DFT results

formula	space group	system	method	remark	highest-frequency Γ mode without LO–TO splitting [cm^-1]
HfGeO4	P-421m	-	DFT-PBEsol	without LO-TO splitting	816
WTiO4	Cmmm	-	DFT (LDA)	without LO-TO splitting	712
VTaN₂	P6̄m2	biaxial ε∥ = -1%, (0001) plane	DFT-r2SCAN	without LO-TO splitting	665
Ta₅ZrC₆	P3̄m1	-	PET-OMAD-S (machine-learned potential)	without LO-TO splitting	700
NbPtNi	Imm2	-	PET-OMat-S (machine-learned potential)	without LO-TO splitting	202
AuNbSr₂O₆	Fm3̄m	-	MACE-MPA-0 (machine-learned potential)	without LO-TO splitting	744
2H-AlP	-	-	DFT-PBEsol	without LO-TO splitting	433
Ca2H2ClBr	P4mm	-2% biaxial strain in the (001) plane	PBE+D3(BJ)	without LO-TO splitting	1058
CdBaF₂Cl₂	R3̄m	-	DFT-PBEsol	without LO-TO splitting	323
Nb₄TaTiN₆	P3m1	-	PET-OMat-S (machine-learned potential)	without LO-TO splitting	555
Pb₃Zr	I4/mmm	-	SevenNet-l3i5 (machine-learned potential)	without LO-TO splitting	88
cubic antiperovskite Ba3NSb	Pm-3m	-	MACE-MPA-0 (machine-learned potential)	without LO-TO splitting	82
ThCr2Si2-type Ir₂YSi₂	-	at a pressure of 6 GPa	DFT (LDA)	without LO-TO splitting	537
PbO	-	sheet	DFT (LDA)	without LO-TO splitting	519
Al₄P₃As	Pmm2	-	PET-MAD-S 1.6 (machine-learned potential)	without LO-TO splitting	434
HfZrGe2O8	I-4m2	-	DFT-PBE	without LO-TO splitting	853